When Zn on Si's site next to interstitial H in diamond cubic Si in Fd-3m (charge 0, spin 1/2, about C1 symmetry, nucleus: Si with 4 Si at 2.36 to 2.37 Å, 3.76 Å from the atom with the most spin) is calculated with PBEsol on HSE06 geometries (remark: probably depends on the cell's size; the isotropic part lacks core polarization), the isotropic hyperfine constant a(²⁹Si) is -7.08 MHz and the anisotropic ²⁹Si hyperfine constant b (A∥ = a + 2b) is -3.37 MHz.